First-principles data

Calculations on Y3Pt2Zn (P4/mmm, #123) (fixed Y3Co2Zn cell) with PBEsol yield a N(E) within ~0.2 eV of E_F of 0.669 states/eV per atom.
With vdW-DF3-opt1, we obtain for BaNi2P2 (I4/mmm, #139) a N(E) within ~0.2 eV of E_F of 0.727 states/eV per atom.
Calculations on SnPbGe2Te6 (P312, #149) (biaxial ε_∥ = +0.5%, (0001) plane) with rVV10 yield a N(E) within ~0.2 eV of E_F of 0.484 states/eV per atom, an E_strain of 0.346 meV atom⁻¹ and a ⟨σ_∥⟩ (tension positive) of 0.280 GPa.
With optB86b-vdW, we obtain for Ta5Rh (P4/mmm, #123) a N(E) within ~0.2 eV of E_F of 0.822 states/eV per atom.
Calculations on TaNi3 (Pm-3n, #223) with LAK yield a N(E) within ~0.2 eV of E_F of 0.892 states/eV per atom.
With HSE06, we obtain for La2CuAu (R-3m, #166) (fixed La2PtAu cell) a N(E) within ~0.2 eV of E_F of 1.238 states/eV per atom and a ⟨v_F⟩ of 2.453 10⁵ m/s.
Calculations on SnS (I41md) with PBEsol yield a N(E) within ~0.2 eV of E_F of 0.357 states/eV per atom and a ⟨v_F⟩ of 3.817 10⁵ m/s.
With PBEsol, we obtain for CaCu2Sn2 (C2/m, #12) a N(E) within ~0.2 eV of E_F of 0.365 states/eV per atom, a G_H of 30.58 GPa, an E_VRH of 80.12 GPa, a ν_VRH of 0.310, a longitudinal wave speed c_L in a polycrystal of 4.132 km s⁻¹ and a polycrystalline shear wave velocity of 2.169 km s⁻¹.
Calculations on VNbRh6 (P4/mmm) with PBEsol+SOC yield a N(E) within ~0.2 eV of E_F of 0.557 states/eV per atom.
With vdW-DF-cx, we obtain for In3BP4 (R3m, #160) (fixed Ga3BP4 cell) a N(E) within ~0.2 eV of E_F of 0.059 states/eV per atom.
With rMS-RPBEl, we obtain for ZrNb2CN2 (I4mm, #107) a N(E) within ~0.2 eV of E_F of 0.311 states/eV per atom.
With HSE06, we obtain for SrCu2Sn (R-3m, #166) a N(E) within ~0.2 eV of E_F of 0.218 states/eV per atom and a ⟨v_F⟩ of 8.604 10⁵ m/s.